{"compound": "amorphous mixed oxide of indium, gallium and zinc in the atomic proportions 1:3:6", "system": "O atom (bonded to 1 In, 1 Ga and 2 Zn; 3.88 Å from the defect) at an O vacancy (charge +2; the missing O was bonded to 2 Ga and 1 Zn; nearest metals Ga at 1.8 Å, Zn at 1.9 Å, Ga at 2.7 Å, In at 3.1 Å and Zn at 3.1 Å)", "method": "r2SCAN meta-GGA", "remark": "not checked against measurements; a learned potential made the glass; without the cell's charged background, about 0.2 eV higher per unit of positive charge; with the core hole its sign may differ", "O 1s XPS binding energy shift (initial-state approximation) referenced to the mean of all O sites in the defect-free film [eV]": 0.07, "change in the atom's initial-state O 1s binding energy on introducing the defect [eV]": -0.09}
{"compound": "amorphous mixed oxide of indium, gallium and zinc in the atomic proportions 2:1:3", "system": "O atom (bonded to 2 In and 2 Zn at 2.05 to 2.16 Å), pristine, quenched model 4", "method": "HSE06 on r2SCAN geometries", "remark": "such values missed their lab check; a learned potential made the glass", "¹⁷O QCC (C_Q) [MHz]": 1.47}
{"compound": "amorphous mixed oxide of indium, gallium and zinc in the atomic proportions 2:3:1", "system": "Ga atom (with a share of the trapped electrons; neighbours O at 1.87, 1.88 and 1.95 Å; nearest metal In at 2.68 Å; 1.64 Å from the defect) at an O vacancy (charge 0; the missing O was bonded to 1 In and 2 Ga; nearest metals Ga at 1.6 Å, In at 1.7 Å, Ga at 2.2 Å, Zn at 2.9 Å and In at 3.1 Å)", "method": "LAK ΔSCF on r2SCAN geometries", "remark": "not checked against measurements; a learned potential made the glass", "Ga 2p binding energy relative to the average for gallium in the defect-free film [eV]": -0.42}
{"compound": "decomposition of CH3CH2OH* to CH2CH2OH* + H* over Mo(110) in the presence of coadsorbed cyclopentadienyl (Cp) at 2.3 nm⁻²", "system": "simulation cell of 1.75 nm² in the surface plane", "method": "RPBE//rev-vdW-DF2", "reverse activation energy relative to the separately adsorbed products [eV]": 0.98}
{"compound": "InSb (F-43m) with Te on 6.25% of the Sb sites (9.0×10²⁰ cm⁻³)", "system": "periodic array of neutral dopants, at the undoped r2SCAN+rVV10 lattice, no spin-orbit coupling", "method": "TASK on r2SCAN geometries", "remark": "the same calculation in HSE06 missed its lab check; the sampled k-points may miss some valleys", "increase in the absorption threshold energy on adding the same number of electrons to the undoped host in jellium [eV]": 1.194, "m*_opt (undoped host + jellium, same electron concentration) [m0]": 0.213, "unscreened plasma frequency of the undoped host with the same number of electrons in a jellium background [eV]": 2.41}
{"compound": "cubic BN (F-43m) with Si on 3.12% of the N sites (2.7×10²¹ cm⁻³)", "system": "periodic array of neutral dopants, at the undoped r2SCAN lattice, site symmetry 3m, no spin-orbit coupling", "method": "TASK on r2SCAN geometries", "remark": "not checked against measurements; another form is close in energy, and other methods may prefer it", "calculated centre of gravity of the lowest majority-spin impurity band in the gap above the valence-band edge [eV]": 1.57, "calculated bottom of the lowest majority-spin impurity band in the gap, above the valence band edge [eV]": 1.31, "calculated top of the lowest majority-spin impurity-derived gap band above E_v [eV]": 1.97, "occupancy of the lowest majority-spin impurity band in the band gap [%]": 100, "percentage of the lowest majority-spin impurity band in the gap residing on Si [%]": 25, "Si-neighbor share of the lowest majority-spin in-gap impurity band [%]": 31}
{"compound": "bare Co(0001)", "system": "reaction ZnEt* → Zn* + Et* (further dissociation; following ZnEt2 → ZnEt* + Et*; the grafted Zn is bonded to three Co of the surface), 0.84 nm² cell", "method": "r2SCAN+rVV10", "E_ZPE(TS) − E_ZPE(initial state) [eV]": -0.06, "zero-point energy correction to the reaction energy [eV]": -0.04}
{"compound": "iridium", "space_group": "Fm-3m, #225", "system": "(320) facet, miscut from (110), without reconstruction", "method": "r2SCAN+rVV10 on rescaled PBEsol geometries", "remark": "not checked against measurements", "work function Φ [eV]": 5.01, "lab value": "Ir (fcc, Fm-3m): work function 5.27 eV"}
{"compound": "amorphous HfO2 with 6.7 OH per nm²", "system": "C atom (bonded to 3 H and N; one of 10 alike) of intact adsorbed Ta(NMe2)5, coverage 0.84 per nm²", "method": "r2SCAN on r2SCAN+rVV10 geometries", "remark": "one small patch, and a learned potential made the glass; a bond of the surface opens", "ground-state Bader charge of C [e]": 0.28, "q_Bader(C) with the core hole (hole charge included) [e]": -0.79, "Bader electron gain ΔN of the adsorbate in response to core ionization (overestimates the transferred charge)": 0.10, "spread of the C 1s initial-state shifts across like atoms (highest minus lowest) [eV]": 0.52}
{"compound": "gas-phase formation of WCl3F2 and HCl from WCl4F and HF by protonolysis", "method": "ωB97M-V//ωB97X-D3(BJ)", "Eckart tunnelling factor κ at 100 °C for the highest TS": 1, "Eckart tunnelling factor κ at 200 °C for the highest TS": 1, "Eckart tunnelling factor κ at 300 °C for the highest TS": 1, "Eckart tunnelling factor κ at 400 °C for the highest TS": 1}
{"compound": "MFM capacitor at V = 0 (film: Pca21 Hf0.5Zr0.5O2 (001), both electrodes: Ru (0001))", "system": "8 cation planes thick, ordered alloy, hcp Ru strained to fit the film, abrupt single-domain model, polarization counted from cubic fluorite, polarized from bottom to top, with one O moved from the film's outermost layer into the electrode at the bottom interface, one per 79 Å², neutral cell", "method": "PBEsol on r2SCAN+rVV10 geometries", "remark": "the same calculation in r2SCAN+rVV10 missed its lab check; the electrode is strained by up to 5.9%", "total-energy change for uptake of that oxygen atom by the electrode [eV]": 3.85}
{"compound": "(0001) surface of fluorinated α-Al2O3, 10.2 F atoms/nm²", "system": "reaction Al(N2H4)2* + 3 F* → Al vacancy + AlF3(N2H4)2(g) at a top Al atom (originally bonded to 3 F and 3 O), 1.37 nm² supercell with the surface rebuilt", "method": "RPBE//r2SCAN+rVV10", "remark": "not checked against measurements; a state may be metastable; the surface has many rebuilt forms, and lower ones may exist", "E_des(etch product) [eV]": 3.04}
{"compound": "delta-ZnCl2 (100)", "system": "ligand transfer Cl* + Sn(acac)2 → acac* + SnCl(acac), which hands acac to a top Zn atom (originally bonded to 4 Cl), lateral cell area of 1.82 nm²", "method": "rev-vdW-DF2//r2SCAN+rVV10", "remark": "r2SCAN+rVV10 missed its lab check on barriers; a lower path may exist; no saddle was found", "reaction barrier with respect to the adsorbed reactant [eV]": 1.05}
{"compound": "amorphous mixed oxide of indium, gallium and zinc in the atomic proportions 2:1:2", "system": "O atom (bonded to 2 In and 2 Ga; 3.41 Å from the defect) at interstitial H (charge +1; as a hydroxyl; nearest metals Zn at 2.5 Å, Zn at 2.5 Å, Ga at 2.5 Å, In at 2.7 Å and In at 3.2 Å)", "method": "r2SCAN meta-GGA", "remark": "such values missed their lab check; a learned potential made the glass", "¹⁷O QCC (C_Q) [MHz]": 1.81, "EFG tensor asymmetry": 0.64}
{"compound": "dissociation of adsorbed SiH2I2 into adsorbed SiHI2 and adsorbed H on the Si-terminated (011) surface of IrSi (b < a < c setting) precovered with 19.1 Ir per nm²", "system": "simulation cell of 1.57 nm² in the surface plane", "method": "RPBE//rev-vdW-DF2", "remark": "the surface itself rearranges; an adsorbed state may be short-lived; the saddle has no imaginary mode on a rigid slab", "reverse activation energy relative to the separately adsorbed products [eV]": 2.03}
{"compound": "surface reaction SiH3CH3* → SiH2CH3* + H* on the silicon-terminated (111) face of C54-phase TiSi2 at an initial C6H6 coverage of 1.7 per nm²", "system": "simulation cell of 1.82 nm² in the surface plane", "method": "rev-vdW-DF2", "remark": "this method missed its lab check on clean surfaces' barriers; any barrier to entering the layer is left out", "apparent activation barrier, referenced to the gas-phase reactant [eV]": -0.41}
{"compound": "α-quartz SiO2(0001) with 9.7 geminal silanols per nm², Cl-substituted at 6.3 OH sites per nm²", "system": "one impact of a neutral 50 eV Ar atom, incident at 0° to the surface normal, trajectory 1.52 Å from Cl (height 0.7 Å above the top) and 1.33 Å from O (depth 2.2 Å below the top), 0 K slab, snapshot at peak projectile force", "method": "r2SCAN molecular dynamics", "remark": "the total energy wasn't well conserved; one trajectory, not a mean", "kinetic energy of the projectile [eV]": 25.30}
{"compound": "cobalt monoaluminide", "space_group": "Pm-3m, #221", "system": "brittle cleavage parallel to the (110) crystallographic plane, interlayer spacing 1.99 Å at the cut, mixed Co/Al termination on both faces", "method": "r2SCAN meta-GGA", "remark": "not checked against measurements; alternating moments, which are left out, would lower it", "unrelaxed cleavage energy (total for both faces) [J m⁻²]": 5.07, "peak tensile stress in unrelaxed cleavage [GPa]": 38.1, "displacement jump at peak traction [Å]": 0.53, "unrelaxed work of separation per bond broken [eV]": 0.45}
{"compound": "a-In-Sn-Zn-O (In:Sn:Zn = 1:1:1) containing an H_i defect", "system": "charge state +1, H forms a hydroxyl on an O with one Zn (1.92 Å) and two In neighbours (2.07, 2.58 Å), nearest other O 1.58 Å from H", "method": "r2SCAN meta-GGA", "remark": "a learned potential made the glass; this method's wavenumbers just missed their lab check", "harmonic ν(O-H) [cm-1]": 2975, "O–H bond distance [Å]": 1.002, "net Bader charge of H [e]": 0.63}
{"compound": "amorphous mixed oxide of indium, gallium and zinc in the atomic proportions 5:1:6", "system": "90 O atoms, pristine, quenched model 6", "method": "r2SCAN meta-GGA", "remark": "such values missed their lab check; a learned potential made the glass", "mean absolute ¹⁷O quadrupolar coupling constant C_Q over all sites [MHz]": 2.92, "average magnitude of C_Q(¹⁷O) for the 24 O atoms bonded to 3 metals [MHz]": 4.06, "average magnitude of C_Q(¹⁷O) for the 65 O atoms bonded to 4 metals [MHz]": 2.50}
{"compound": "NH3(ads) → NH2(ads) + H(ads) on MeCp-covered Rh(211) (1.7 MeCp/nm²)", "system": "simulation cell of 1.78 nm² in the surface plane", "method": "harmonic transition-state theory on r2SCAN+rVV10//rev-vdW-DF2", "remark": "the same calculation in rev-vdW-DF2 missed its lab check on clean surfaces' barriers; the layer has a lower arrangement that the search missed; the slab's lower magnetic state isn't used", "decadic logarithm of the forward rate coefficient in s⁻¹ at 200 °C": 3.7, "decadic logarithm of the forward rate coefficient in s⁻¹ at 300 °C": 5.2, "decadic logarithm of the forward rate coefficient in s⁻¹ at 400 °C": 6.2, "lg(k_rev/s⁻¹) at 300 °C, site-normalised, unit coverages": -0.5}
{"compound": "monoclinic gallium sesquioxide", "system": "vacancy–S defect pair (V_O–S_O), O sites with 3 Ga ligands, mean bond length 1.91 Å, and 3 Ga ligands, mean bond length 1.87 Å, net spin moment 1 μB when the charge is +1 and 0 μB when it is 0, metastable geometry at charge +1", "method": "HISS", "remark": "one charge is never the lowest (negative U)", "mass-weighted displacement ΔQ between charge states +1 and 0 [amu^½ Å]": 3.68, "largest single-atom relaxation between charge states +1 and 0 [Å]": 0.30}
{"compound": "cyclo[CCHCHCHCHCH]* → CHCHCHCHCCH* on W(110)", "method": "harmonic transition-state theory on RPBE//rev-vdW-DF2", "decadic logarithm of the forward rate coefficient in s⁻¹ at 200 °C": 5.8, "decadic logarithm of the forward rate coefficient in s⁻¹ at 300 °C": 7.1, "decadic logarithm of the forward rate coefficient in s⁻¹ at 400 °C": 7.9, "log10 k_r (s⁻¹) for the reverse reaction at 300 °C": -4.9}
{"compound": "amorphous indium gallium oxide with an atomic In:Ga ratio of 1:2", "system": "mean spectrum of 8 random O atoms, quenched, defect-free, sample ID 8, 1 eV broadening applied, energy calibrant: measured ZnO peak", "method": "LAK with a full core hole on r2SCAN geometries", "remark": "such values missed their lab check; a learned potential made the glass", "E_onset (O K-edge, σ = 0.25 Mb) [eV]": 532.43, "E_centroid (O K-edge XAS, 528–548 eV) [eV]": 538.74, "energy position of peak 1 of 2 in the O K-edge X-ray absorption near-edge structure [eV]": 534.6, "photon energy of O K-edge absorption peak 2 of 2 [eV]": 536.8}